* Na as an interstitial at the interface of GaAs on Ge(110), 1.46×10¹⁴ per cm²: r2SCAN segregation energy from bulk Ge -0.14 eV, impurity segregation energy (interface minus bulk GaAs) -0.13 eV, partitioning energy (bulk GaAs minus bulk Ge) 0.00 eV
* Al in place of Si at the interface of SiO2 on Si(110), graded model, 1.59×10¹⁴ per cm²: HSE06 (remark: a nearly equal site gives another shift; an idealized interface; this method failed its lab check) segregation energy from bulk Si -0.83 eV
* NiSi(001)/Si(001) interface with Bi substituted for Si, 1.12×10¹⁴ cm⁻²: r2SCAN (remark: the contact is strongly strained; the reference site may not be converged; a lone dopant may differ; an idealized interface; this method failed its lab check) segregation energy from bulk Si -1.43 eV, impurity segregation energy (interface minus bulk NiSi) -2.34 eV, partitioning energy (bulk NiSi minus bulk Si) 0.91 eV
* H as an interstitial at the interface of Ti(0001) on 4H-SiC(0001), 3.05×10¹⁴ per cm²: r2SCAN (remark: the contact is strongly strained; the reference site may not be converged; an idealized interface; this method failed its lab check on Si and Ge) segregation energy from bulk 4H-SiC -3.56 eV, segregation energy from bulk Ti -0.12 eV, transfer energy of the impurity from bulk 4H-SiC to bulk Ti -3.44 eV
* Al(001)/Si(001) interface with P on the Si site, 1.69×10¹⁴ cm⁻²: HSE06 (remark: the contact is strongly strained; the reference site may not be converged; a lone dopant may differ; an idealized interface; the same calculation in r2SCAN failed its lab check) segregation energy from bulk Si -1.57 eV
* As in place of Ge or Si at the interface of NiSi0.5Ge0.5(010) on Si0.5Ge0.5(001), 1.62×10¹⁴ per cm²: HSE06 (remark: a nearly equal site gives another shift; the reference site may not be converged; an idealized interface; the same calculation in r2SCAN failed its lab check) impurity segregation energy (interface minus bulk Si0.5Ge0.5) -0.73 eV, impurity segregation energy (interface minus bulk NiSi0.5Ge0.5) -0.28 eV, energy change on moving the impurity from the interior of Si0.5Ge0.5 to the interior of NiSi0.5Ge0.5 -0.44 eV
* PtSi(001)/Si(001) interface with Ge substituted for Si, 0.84×10¹⁴ cm⁻²: HSE06 (remark: an idealized interface; the same calculation in r2SCAN failed its lab check) segregation energy from bulk Si -0.14 eV, impurity segregation energy (interface minus bulk PtSi) -0.55 eV, partitioning energy (bulk PtSi minus bulk Si) 0.41 eV, dopant-induced shift of the electron Schottky barrier -0.02 eV
* type-A NiSi2 contact on Si(111), NiSi2(111)∥Si(111), with Ga dopant atoms on interfacial Si sites, 0.49×10¹⁴ cm⁻²: r2SCAN (remark: an idealized interface; this method failed its lab check) segregation energy from bulk Si -0.65 eV, impurity segregation energy (interface minus bulk NiSi2) 0.42 eV, dopant-induced shift of the electron Schottky barrier 0.02 eV